Relaxed structures from a DFT study of these cases:
- a 2-atom Co cluster on α-cristobalite SiO2(101) with 4.9 Si-CH3 per nm²
- a single Co adatom on α-cristobalite SiO2(101) with 4.9 Si-CH3 per nm²
- a 3-atom Co cluster on α-cristobalite SiO2(101) with 4.9 Si-CH3 per nm²
- a 4-atom Co cluster on α-cristobalite SiO2(101) with 4.9 Si-CH3 per nm²
- a 5-atom Co cluster on α-cristobalite SiO2(101) with 4.9 Si-CH3 per nm²
- a 6-atom Co cluster on α-cristobalite SiO2(101) with 4.9 Si-CH3 per nm²

They can include metastable forms and reference structures, such as a clean host or a free molecule. Learned potentials proposed many of the starting structures, and made any amorphous part.

A slab (C8Co2H32O56Si32, net moment 4 μB), relaxed in r2SCAN+rVV10 with the first 40 atoms held:
130
Lattice="12.8567 0 0 -2.0524 12.6918 0 0 0 27.8" pbc="T T F"
H 7.08 2.814 2
H 3.353 5.987 2
H -0.375 9.16 2
H 8.755 12.333 2
H 1.73 0.184 2.474
H 10.859 3.357 2.474
H 7.132 6.53 2.474
H 3.405 9.703 2.474
O 5.86 1.102 3.332
O 2.133 4.275 3.332
O 11.262 7.448 3.332
O 7.535 10.621 3.332
Si 6.589 2.542 3.355
Si 2.862 5.715 3.355
Si -0.866 8.888 3.355
Si 8.264 12.061 3.355
Si 2.254 0.294 3.843
O 9.266 0.518 3.774
Si 11.383 3.467 3.843
O 5.539 3.691 3.774
Si 7.656 6.64 3.843
O 1.812 6.864 3.774
Si 3.929 9.813 3.843
O 10.942 10.037 3.774
O 0 2.816 3.898
O 9.129 5.989 3.898
O 5.402 9.162 3.898
O 1.675 12.335 3.898
Si 5.232 0.017 4.345
O 2.383 1.84 4.29
Si 1.505 3.19 4.345
O 11.512 5.013 4.29
Si 10.634 6.363 4.345
O 7.785 8.186 4.29
Si 6.907 9.536 4.345
O 4.058 11.359 4.29
O 7.806 2.577 4.414
O 4.078 5.75 4.414
O 0.351 8.923 4.414
O 9.48 12.096 4.414
Si 9.103 1.723 4.836
Si 5.374 4.893 4.842
Si 1.649 8.066 4.843
Si 10.778 11.238 4.844
O 10.407 2.674 4.868
O 6.68 5.846 4.865
O 2.954 9.02 4.864
O -0.772 12.188 4.863
O 5.265 0.641 5.838
O 1.551 3.816 5.836
O 10.665 6.971 5.843
O 6.978 10.136 5.852
O 8.883 1.13 6.321
O 5.162 4.298 6.324
O 1.449 7.472 6.326
O 10.565 10.625 6.317
Si 4.736 0.376 7.336
Si 1.026 3.54 7.342
Si 10.14 6.73 7.348
Si 6.449 9.868 7.348
O 0.31 2.104 7.366
O 9.383 5.304 7.419
O 5.733 8.432 7.408
O 1.971 11.626 7.392
O 11.068 0.641 7.747
O 9.11 7.919 7.739
O 5.367 11.014 7.724
Si 9.607 1.289 7.752
O 3.709 1.527 7.787
O 7.283 3.756 7.806
Si 5.819 4.436 7.791
O -0.014 4.708 7.758
O 3.573 6.954 7.821
Si 2.1 7.619 7.796
O -0.157 10.101 7.793
Si -1.618 10.796 7.777
O 9.677 2.817 8.249
O 5.979 5.982 8.243
O 2.256 9.17 8.237
O -1.439 12.345 8.172
O 5.994 0.429 8.374
Si 12.547 0.987 8.392
O 2.254 3.604 8.402
Si 8.754 4.154 8.373
O 11.367 6.768 8.403
Si 5.058 7.313 8.373
Si 1.315 10.493 8.353
O 7.646 9.981 8.464
O 8.65 0.423 8.789
O 4.863 3.683 8.845
Si -0.18 5.902 8.847
O 1.13 6.865 8.84
O 10.279 10.047 8.841
Si 5.21 12.221 8.786
Si 3.544 2.737 8.866
Si 8.978 9.084 8.87
C 12.477 1.428 10.145
C 8.642 4.673 10.138
C 4.965 7.878 10.127
C 1.205 11.057 10.106
H 4.122 8.561 10.248
H 0.388 11.775 10.209
Co 7.527 11.888 10.168
H 11.922 2.355 10.325
H 7.783 5.331 10.28
H 9.53 5.205 10.479
C 8.806 8.345 10.542
H 5.869 8.393 10.457
H 2.118 11.539 10.459
C 5.084 11.602 10.524
H 0.623 1.532 10.573
C 3.397 2.109 10.589
C -0.373 5.265 10.562
H 8 7.611 10.575
H 4.328 10.815 10.58
H 2.644 1.33 10.692
H 11.645 4.573 10.651
H 8.505 3.798 10.778
H 4.798 7.026 10.79
H 9.736 7.829 10.795
H 0.989 10.212 10.763
H 4.358 1.692 10.901
H 0.529 4.727 10.859
H 5.997 11.115 10.969
Co 9.451 12.656 10.992
H 4.798 12.399 11.213
H 3.147 2.919 11.277
H -0.527 6.085 11.266
H 8.62 9.11 11.296
H 8.413 11.386 11.444
